Computed values

[r2SCAN] amorphous InGaZnO_x (In/Ga/Zn molar ratio 3/2/1), In atom (bonded to 6 O; 3.88 Å from the defect) at an O vacancy with one H 2.3 Å away (charge -1; as H on metal; the missing O was bonded to 2 In and 2 Ga; the metals nearest to the vacant site are In at 1.8 Å, Ga at 2.2 Å, In at 2.4 Å, Ga at 2.4 Å and In at 2.8 Å) (remark: such values missed their lab check, which had only other elements; a learned potential made the glass; metals trap two of the electrons, and in HSE06 such forms are almost never as stable as charge +1): indium-115 quadrupolar coupling C_Q = 248 MHz, quadrupole asymmetry parameter η = 0.62
[harmonic transition-state theory on RPBE//rev-vdW-DF2] the reaction SiH3Cl* → SiH3* + Cl* on Si-terminated C54-TiSi2(111) precovered with 1.7 C6H6 per nm², 1.82 nm² cell (remark: a pose with a barely broken bond is lower; an adsorbed state may be short-lived; only an estimate, as no saddle converged; the reactant is unbound in this method, so this means little): log10(k_1/s⁻¹), forward step, T = 200 °C = 10.5, log10(k_1/s⁻¹), forward step, T = 300 °C = 10.8, log10(k_1/s⁻¹), forward step, T = 400 °C = 11.1
[PBEsol on HSE06 geometries] HfSiO4 (I41/amd), Al on Si's site next to Si on Hf's site, charge -2, spin 1/2, about C1 symmetry, nucleus: O with 1 Si at 1.60 Å and 1 Hf at 2.14 Å, 2.42 Å from the atom with the most spin: isotropic ¹⁷O HFCC = -87.2 MHz, A_dip(¹⁷O) (A∥ = A_iso + 2A_dip) = -7.49 MHz, ¹⁷O nuclear quadrupole coupling e²Qq/h = 2.48 MHz, spin density integrated over the atom's Voronoi cell = 0.066 electrons
[B3LYP-D4/C-PCM with no outer waters] aqueous [Ce(C6H15NO3)(H2O)5]³⁺, capped square antiprismatic, doublet, ligand bound by 3 alcohol OH and 1 amine N, protonated at coordinated alcohol O ×3; ligand, in any protonation state: triethanolamine: harmonic wavenumber of the highest-frequency mode = 3846 cm-1
[PBEsol] cassiterite (SnO2), S–vacancy defect pair (SO–VO), in the lowest form on its migration path (remark: a rival form or path lies close; not checked against measurements): minimum principal component of the elastic dipole tensor, charge state +2, Fermi level at the valence band maximum (positive for expansion) = 9.6 eV, middle eigenvalue of the elastic dipole tensor, charge state +2, E_F at the valence band maximum (positive for lattice expansion) = 13.1 eV, largest principal elastic dipole component, q = +2, Fermi level referenced to and set at the VBM (positive sign for lattice dilation) = 20.8 eV
[rev-vdW-DF2] Ru(acac)2(CO)2* → Ru(CH3C(O)CHC(CH2)O)(acac)(CO)2* + H* (acac = acetylacetonate) on Ru(0001) with a preadsorbed CO layer of 5.7 per nm², 1.59 nm² cell, acac: acetylacetonate (remark: this method missed its lab check on clean surfaces' barriers; any barrier to entering the layer is left out): TS energy vs. gas-phase reactant = -2.94 eV
[LAK on r2SCAN geometries] amorphous Ga-Zn oxide (Ga:Zn = 1:5), Ga atom (bonded to 4 O; 3.60 Å from the defect) at an O vacancy (charge 0; the missing O was bonded to 2 Ga and 1 Zn; nearest metals Ga at 1.5 Å, Ga at 1.5 Å, Zn at 2.1 Å, Zn at 3.0 Å and Zn at 3.4 Å) (remark: such values missed their lab check; a learned potential made the glass): nuclear quadrupole coupling constant C_Q of ⁷¹Ga = 14.3 MHz
[HSE06 on r2SCAN geometries] amorphous In-Ga-O with In:Ga = 1:2, Ga atom (bonded to 4 O at 1.81 to 1.89 Å), defect-free, quenched sample 4 (remark: such values missed their lab check; a learned potential made the glass): nuclear quadrupole coupling constant C_Q of ⁷¹Ga = -12.7 MHz
[DD-PBE0 + transition-state theory with r2SCAN prefactors] hydrogen interstitial defect in a-In-Ga-O, In/Ga = 1/1, 180-atom sample no. 1 (remark: a learned potential made the glass; the activation energy is too high, to judge by measurements): log10 of the diffusion pre-exponential factor D_0 in cm²/s, charge state +1, 100 to 400 °C = -1.2
[RPBE] a single Pd adatom at a B step (with a triangular microfacet) of Pt(111) (remark: the same calculation in r2SCAN+rVV10 missed its lab check on barriers; the program warned about an electronic state): terrace migration energy for hopping, upper terrace = 0.177 eV, step-edge diffusion barrier (hopping along the step's foot) = 0.377 eV, descent saddle-point energy for the hop mechanism, relative to the upper-edge adsorption site = 0.502 eV, activation energy for step descent via the exchange mechanism, starting at the upper edge = 0.851 eV, Ehrlich–Schwoebel barrier for exchange (step-descent saddle energy minus terrace saddle energy) = 0.560 eV
[harmonic transition-state theory on rev-vdW-DF2] the reaction Ir(cod)(Cp)* → Ir(cod)* + (Cp)* on Ir(111) precovered with 5.6 CO per nm², 1.61 nm² cell, cod: 1,5-cyclooctadiene (remark: this method missed its lab check on clean surfaces' barriers; the path may rise further; only an estimate, as no saddle converged; may be too fast, as any rise to the separated fragments isn't counted): log10(k_1/s⁻¹), forward step, T = 200 °C = 6.5, log10(k_1/s⁻¹), forward step, T = 300 °C = 7.4, log10(k_1/s⁻¹), forward step, T = 400 °C = 8.1
[TASK] an O vacancy near the interface of amorphous SiO2 on β-Ga2O3(-201), 3.0 Å into the β-Ga2O3 from interface 2, at a site bonded to 4 Ga (remark: one site in one model; the same calculation in HSE06 missed its lab check): effective correlation energy U_eff at charge state 0 = 1.66 eV
[HSE06] wurtzite GaN (P63mc), Li on Ga's site next to Zn on Ga's site, in its lowest form at each charge (remark: the pair may not be bound; not checked against measurements): change in defect formation energy at -1.5% volumetric strain under hydrostatic deformation, charge state -2, Fermi level at the VBM = 78 meV, change in defect formation energy at +1.5% volumetric strain under hydrostatic deformation, charge state -2, Fermi level at the VBM = -89 meV, strain-induced shift in formation energy under -2% in-plane biaxial strain on (001), q = -2, E_F = E_VBM = 4 meV, strain-induced shift in formation energy under +2% in-plane biaxial strain on (001), q = -2, E_F = E_VBM = -409 meV, change in defect formation energy at -1% strain under uniaxial stress along [100] for charge state -2, most favorable orientation, Fermi level at the VBM = -74 meV, change in defect formation energy at +1% strain under uniaxial stress along [100] for charge state -2, most favorable orientation, Fermi level at the VBM = -100 meV
[DD-PBE0 on HSE06 geometries] baddeleyite-type HfO2, Nb–S defect pair (NbHf–SO), charge -1, spin 1, on the O site with 3 Hf at a mean 2.08 Å, about C1 symmetry, nucleus: Hf with 6 O at 2.04 to 2.34 Å and 1 S at 2.37 Å, 4.41 Å from the atom with the most spin (remark: hardly checked against measurements for such a metal; the isotropic part lacks core polarization): ¹⁷⁷Hf Fermi contact hyperfine interaction = 9.91 MHz, axial part (A∥ − A_iso)/2 of the ¹⁷⁷Hf hyperfine tensor = 0.65 MHz
[LAK on r2SCAN geometries] amorphous In-Ga-Zn oxide (In:Ga:Zn = 1:3:2), O atom (bonded to 2 Ga and 1 Zn; 2.64 Å from the defect) at an O vacancy (charge +2; the missing O was bonded to 3 Ga and 1 Zn; nearest metals Ga at 2.1 Å, Ga at 2.3 Å, Ga at 2.3 Å, Zn at 2.4 Å and Ga at 3.0 Å) (remark: such values missed their lab check; a learned potential made the glass): ¹⁷O C_Q = 4.85 MHz
[PBEsol on HSE06 geometries] diamond-cubic Ge (Fd-3m), S–O defect pair (S_Ge–O_i), at the measured lattice, charge +1, spin 1/2, about C1 symmetry, nucleus: Ge with 4 Ge at 2.44 to 2.45 Å, 3.94 Å from the atom with the most spin: spin density integrated over the atom's Voronoi cell = 0.025 electrons